Simulation summary

We ran PBEsol+U on CsErS2 (R-3m) and found that its volume is 27.6 Å³/atom. When Ti3SiN2 (P63/mmc, hexagonal) is calculated with r2SCAN+SOC, the density of states within about 0.4 eV of the Fermi level is 0.378 states/eV per atom. When ordered CdS0.75Te0.25 (Cm, monoclinic) is calculated with DFT-HSE06, the volume is 27.7 Å³/atom. We ran DFT-r2SCAN on ordered Hf0.25Zr0.5Ti0.25O2 (Cmm2, orthorhombic) and found that its volume is 12.2 Å³/atom. We ran mBEEF on Au3YP (I4mm, tetragonal) (remark: doubtful: it relaxed to a cell whose proportions differ from the given one's by over 8%) and found that its density of states within about 0.2 eV of the Fermi level is 0.311 states/eV per atom. When LaNiRuSi2 (I-4m2) (on the lattice of LaNiRuGe2) is calculated with DFT-r2SCAN (remark: without LO-TO splitting), the highest zone-center phonon frequency is 367 cm-1. When ordered KSe0.25S0.75 (P3m1, trigonal) is calculated with r2SCAN+D3(BJ), the mean electronic relative permittivity is 3.332 and the long-wavelength refractive index (mean over directions) is 1.825. We ran DFT-r2SCAN on ordered W0.5Mo0.5Si2 (P4/mmm, tetragonal) and found that its volume is 13.4 Å³/atom.